Computed values

Calculations on Sc6N3SO2 (C2/m) with HSE06 yield an energy of formation of -2.35 eV per atom.
Calculations on monoclinic SnCuAg<sub>2</sub> (P2/m, no. 10) (constrained to the Ag<sub>2</sub>CuAl lattice) with PBEsol yield a density of states within about 0.2 eV of the Fermi level of 0.277 states/eV per atom, a mean Fermi velocity of 10.39 10⁵ m/s, a Drude plasma energy (mean over directions) of 8.063 eV and a resistivity times mean free path, ρλ (mean over directions) of 9.040 10⁻¹⁶ Ω m².
Calculations on rhombohedral ZnCd<sub>6</sub>Te<sub>7</sub> (R3m, no. 160) with r2SCAN yield an energy of formation of -0.56 eV per atom.
With PBEsol, we obtain for LiLa2TaS4O2 (P1) a mean electron mass of 0.83 electron masses.
With LDA, we obtain for monoclinic CaGe<sub>3</sub>S<sub>4</sub> (Pm, no. 6) (+2.4% (010) biaxial strain, out-of-plane dimension fixed) (remark: doubtful: the cells may differ in a second way, such as a distortion that only some of them made, so their differences needn't come from the stated change) an energy relative to the unstrained cell of 1.887 meV/atom.
With r2SCAN, we obtain for ZrSi (F-43m) a density of 3.500 g/cm³, a mean distance to the nearest neighbour of 2.639 Å, a lattice constant a of 6.095 Å and a shortest distance from Zr to another atom of 2.639 Å. Experimentally, ZrSi (phase not stated) has a density of 5.65 g/cm³ (X-ray density).
With HSE06, we obtain for SbAsO4 (I41/a) a computed band gap of 3.51 eV.
Calculations on tetragonal ordered Mg<sub>1.5</sub>Cd<sub>1.5</sub>Pt<sub>2</sub>Au (I4/mmm, no. 139) with HSE06 yield an energy of formation of -0.61 eV per atom.
With HSE06, we obtain for trigonal CuAgF<sub>6</sub> (P312, no. 149) a largest spin moment on one atom of 1.250 μB.
With PET-OMat-S (machine-learned potential), we obtain for monoclinic NiPd<sub>3</sub>Fe<sub>2</sub> (C2/m, no. 12) a bulk modulus of 88 GPa.
Calculations on rhombohedral NiPdSi<sub>4</sub> (R-3m, no. 166) with WC yield a computed band gap of 0.00 eV.
With r2SCAN, we obtain for Ag2CdSnSTe3 (Cm) (-2% uniaxial strain along [010]) (remark: without LO-TO splitting) a top optical phonon of 295 cm⁻¹.